4H-SiC (P63mc) with Sb on 1.56% of the Si sites (7.6×10²⁰ cm⁻³), periodic array of neutral dopants, site beside 4 C (hexagonal), at the undoped r2SCAN lattice, site symmetry 3m, no spin-orbit coupling; TASK on r2SCAN geometries (remark: not checked against measurements; another form is close in energy, and other methods may prefer it); dopant-induced VB edge shift (host-core reference) -0.030 eV; unfolded weight at the valence band edge Ev 99 %; Sb contribution to the valence band maximum 0.5 %; change in CBM energy due to doping, with the host atom cores as reference -0.070 eV; CBM spectral weight 98 %; Sb character of the CBM 5.8 %
hexagonal 2H-MoSe2 (P63/mmc) with Se sites 1.56% occupied by P (5.0×10²⁰ dopants/cm³), layered bulk, neutral dopants in a periodic supercell, undoped r2SCAN+rVV10 lattice parameters, without SOC; TASK on r2SCAN+rVV10 geometries (remark: not checked against measurements); dopant-induced VB edge shift (host-core reference) 0.093 eV; unfolded weight at the valence band edge Ev 90 %; P contribution to the valence band maximum 4.0 %; change in CBM energy due to doping, with the host atom cores as reference 0.022 eV; CBM spectral weight 98 %; P character of the CBM 0.2 %
InGaZnO4 (R3m) containing 3.1×10²¹ cm⁻³ of La_In defects (25% of In sites), Ga and Zn on separate crystal planes, periodically arranged neutral dopants, cell fixed to the undoped r2SCAN one, spin-orbit interaction omitted; TASK on r2SCAN geometries (remark: not checked against measurements); dopant-induced VB edge shift (host-core reference) -0.002 eV; unfolded weight at the valence band edge Ev 97 %; La contribution to the valence band maximum 0.3 %; change in CBM energy due to doping, with the host atom cores as reference 0.320 eV; CBM spectral weight 87 %; La character of the CBM 0.8 %
3C-SiC (F-43m) with N on 1.56% of the Si sites (7.6×10²⁰ cm⁻³), periodic array of neutral dopants, at the undoped r2SCAN lattice, site symmetry 3m, no spin-orbit coupling; LAK on r2SCAN geometries (remark: not checked against measurements); dopant-induced VB edge shift (host-core reference) 0.003 eV; unfolded weight at the valence band edge Ev 84 %; N contribution to the valence band maximum 1.1 %; valence-band-edge spin splitting ΔEv (minority − majority) -0.095 eV; change in CBM energy due to doping, with the host atom cores as reference 0.051 eV; CBM spectral weight 89 %
SnO2 (P42/mnm) with Sb on 3.12% of the Sn sites (8.6×10²⁰ cm⁻³), periodic array of neutral dopants, at the undoped r2SCAN lattice, no spin-orbit coupling; TASK on r2SCAN geometries (remark: not checked against measurements); dopant-induced VB edge shift (host-core reference) -0.035 eV; unfolded weight at the valence band edge Ev 98 %; Sb contribution to the valence band maximum 0.0 %; change in CBM energy due to doping, with the host atom cores as reference -0.175 eV; CBM spectral weight 97 %; Sb character of the CBM 5.1 %
SiGe:Tl (F-43m, [Tl] = 1.5×10²¹ cm⁻³, 6.25% of the Ge sublattice), long-range-ordered alloy, regularly spaced neutral dopants, constrained to the pristine r2SCAN cell, no SO coupling; r2SCAN meta-GGA (remark: not checked against measurements); dopant-induced VB edge shift (host-core reference) 0.306 eV; unfolded weight at the valence band edge Ev 85 %; Tl contribution to the valence band maximum 9.3 %; change in CBM energy due to doping, with the host atom cores as reference 0.112 eV; CBM spectral weight 96 %; Tl character of the CBM 3.3 %
SiGe (F-43m) with C replacing 3.7% of the Si atoms (8.7×10²⁰ cm⁻³), non-SOC calculation, ordered alloy host at its undoped r2SCAN lattice constants, periodic neutral impurity array; TASK on r2SCAN geometries (remark: not checked against measurements); dopant-induced VB edge shift (host-core reference) -0.004 eV; unfolded weight at the valence band edge Ev 97 %; C contribution to the valence band maximum 1.4 %; change in CBM energy due to doping, with the host atom cores as reference 0.019 eV; CBM spectral weight 81 %; C character of the CBM 5.6 %
Ge (Fd-3m) with B on 1.85% of the Ge sites (8.1×10²⁰ cm⁻³), periodic array of neutral dopants, at the undoped r2SCAN lattice, no spin-orbit coupling, conduction band edge taken at L; r2SCAN meta-GGA (remark: not checked against measurements); dopant-induced VB edge shift (host-core reference) 0.054 eV; unfolded weight at the valence band edge Ev 99 %; B contribution to the valence band maximum 1.4 %; change in CBM energy due to doping, with the host atom cores as reference 0.023 eV; CBM spectral weight 99 %; B character of the CBM 1.6 %
4H-SiC (P63mc) with Bi on 1.56% of the Si sites (7.6×10²⁰ cm⁻³), periodic array of neutral dopants, site beside 4 C (quasi-cubic), at the undoped r2SCAN lattice, site symmetry 3m, no spin-orbit coupling; HSE06 on r2SCAN geometries (remark: not checked against measurements; another form is close in energy, and other methods may prefer it); dopant-induced VB edge shift (host-core reference) -0.008 eV; unfolded weight at the valence band edge Ev 95 %; Bi contribution to the valence band maximum 1.1 %; valence-band-edge spin splitting ΔEv (minority − majority) 0.019 eV; change in CBM energy due to doping, with the host atom cores as reference -0.024 eV; CBM spectral weight 82 %
monoclinic β-Ga2O3 (C2/m) with 2.5% of the Ga atoms replaced by Sb (9.5×10²⁰ cm⁻³), ordered array of neutral impurities, 6 nearest-neighbor O, pure host's r2SCAN lattice, local symmetry Cs, spin-orbit coupling neglected; TASK on r2SCAN geometries (remark: not checked against measurements); dopant-induced VB edge shift (host-core reference) -0.013 eV; unfolded weight at the valence band edge Ev 97 %; Sb contribution to the valence band maximum 0.1 %
ZnO (P63mc) with Zr on 6.25% of the Zn sites (2.6×10²¹ cm⁻³), periodic array of neutral dopants, at the undoped r2SCAN lattice, no spin-orbit coupling; r2SCAN meta-GGA (remark: not checked against measurements); dopant-induced VB edge shift (host-core reference) 0.043 eV; unfolded weight at the valence band edge Ev 67 %; Zr contribution to the valence band maximum 0.1 %; change in CBM energy due to doping, with the host atom cores as reference -0.114 eV; CBM spectral weight 94 %; Zr character of the CBM 2.3 %
GaN (P63mc) at a doping level of 1.2×10²¹ cm⁻³ (2.78% substitution of Ga by Zn), periodic neutral impurities, r2SCAN lattice of the undoped host, spin-orbit coupling neglected; r2SCAN meta-GGA (remark: not checked against measurements); dopant-induced VB edge shift (host-core reference) 0.146 eV; unfolded weight at the valence band edge Ev 81 %; Zn contribution to the valence band maximum 5.9 %; change in CBM energy due to doping, with the host atom cores as reference 0.065 eV; CBM spectral weight 100 %; Zn character of the CBM 0.7 %
InP (F-43m) with S replacing 3.12% of the P atoms (6.1×10²⁰ cm⁻³), without spin-orbit coupling, r2SCAN+rVV10 cell size and shape kept as before doping, periodically spaced neutral dopants; LAK on r2SCAN geometries (remark: not checked against measurements); dopant-induced VB edge shift (host-core reference) -0.063 eV; unfolded weight at the valence band edge Ev 98 %; S contribution to the valence band maximum 1.1 %; change in CBM energy due to doping, with the host atom cores as reference -0.127 eV; CBM spectral weight 94 %; S character of the CBM 2.5 %
bulk Ge (Fd-3m) containing Ga_Ge defects at a site fraction of 0.463% (2.0×10²⁰ cm⁻³), periodic charge-neutral doping, pristine r2SCAN lattice constants, SOC not included, using the L-valley conduction band edge; TASK on r2SCAN geometries (remark: not checked against measurements); dopant-induced VB edge shift (host-core reference) 0.033 eV; unfolded weight at the valence band edge Ev 99 %; Ga contribution to the valence band maximum 0.8 %; change in CBM energy due to doping, with the host atom cores as reference 0.021 eV; CBM spectral weight 99 %; Ga character of the CBM 0.3 %
3C-SiC (F-43m) with Al on 1.56% of the Si sites (7.6×10²⁰ cm⁻³), periodic array of neutral dopants, at the undoped r2SCAN lattice, no spin-orbit coupling; LAK on r2SCAN geometries (remark: not checked against measurements); dopant-induced VB edge shift (host-core reference) 0.073 eV; unfolded weight at the valence band edge Ev 90 %; Al contribution to the valence band maximum 1.9 %; change in CBM energy due to doping, with the host atom cores as reference 0.038 eV; CBM spectral weight 100 %; Al character of the CBM 0.7 %
Si3Ge:Bi (P-4m2, [Bi] = 7.5×10²⁰ cm⁻³, 2.08% of Si sites), ordered alloy, periodic array of neutral dopants, site beside 2 Si and 2 Ge, at the undoped r2SCAN lattice, site symmetry mm2, no spin-orbit coupling; TASK on r2SCAN geometries (remark: not checked against measurements; another form is close in energy, and other methods may prefer it); dopant-induced VB edge shift (host-core reference) -0.031 eV; unfolded weight at the valence band edge Ev 98 %; Bi contribution to the valence band maximum 2.8 %; change in CBM energy due to doping, with the host atom cores as reference -0.052 eV; CBM spectral weight 98 %; Bi character of the CBM 1.7 %